Formula; Space group; System; Theory; Remark; Result
Sc3AlO6; R-3, #148; -; MACE-MPA-0 (machine-learned potential); without LO-TO splitting; highest zone-center phonon 708 cm-1
ReSnS2Te2; P-6m2; -; rev-vdW-DF2; -; "density of states within about 0.2 eV of the Fermi level 0.540 states/eV per atom; spin polarisation near the Fermi level 3.68 %; largest spin moment on one atom 0.174 μB"
cristobalite-like GeSe2; I-42d, #122; uniaxially strained by -1.6% along [100]; DFT (LDA); -; hole mass (harmonic mean over directions) 0.362 m_e
In2AlTe2S2; P3m1, #156; at 3 gigapascals; optB88-vdW; -; calculated band gap 0.00 eV
Mo2PtAg; Pmm2; +2% uniaxial strain along [001]; PET-OMAD-S (machine-learned potential); -; volume 15.4 Å³/atom
Cd3In2O6; R3m; -; DFT (PBE); -; formation energy -1.16 eV/atom
InAl2N3; P3m1, #156; -; DFT (PBEsol); -; "lattice constant a 3.244 Å; lattice constant c 15.88 Å; density 4.837 g/cm³; mean distance to the nearest neighbour 1.939 Å; shortest distance from Al to its first shell of neighbours 1.875 Å; longest distance from Al to its first shell of neighbours 1.955 Å"
ordered CuS0.5Se0.5; P3m1, #156; -; DFT (PBEsol); doubtful: it includes the strain energy of another functional's geometry; formation energy -0.14 eV/atom
TaNbO5; P21/m, #11; -4.5% (001) biaxial strain; PBE0@PBE; -; calculated band gap 4.27 eV
YB3O6; Ibam; -; DFT (r2SCAN); -; "lattice constant a 6.062 Å; lattice constant b 8.327 Å; lattice constant c 7.759 Å; density 3.685 g/cm³; mean distance to the nearest neighbour 1.475 Å; shortest distance from B to its first shell of neighbours 1.334 Å"
TiSi; Cmmm, #65; -; DFT (PBE); without LO-TO splitting; highest zone-center phonon 353 cm-1
Sr2HfSnO6; C2/m, #12; at 4.5 gigapascals; optB88-vdW; -; calculated band gap 4.18 eV
ordered Mg0.5Zn0.5Se; P63mc, #186; +3.6% biaxial strain parallel to (0001), zero out-of-plane strain; DFT (LDA); -; mean in-plane stress, positive in tension 4.196 GPa
ordered HgSe0.5Te0.5; P3m1, #156; -; DFT (LDA); -; volume 30.6 Å³/atom
Li2Zn2AlSb; R3m; +1% uniaxial strain along [0001]; DFT (LDA); -; "density of states within about 0.2 eV of the Fermi level 0.272 states/eV per atom; energy relative to the unstrained cell 0.340 meV/atom; uniaxial stress, positive in tension 0.859 GPa"
MgZnGe2Sb4; I-4; -; DFT (PBEsol); -; formation energy 0.01 eV/atom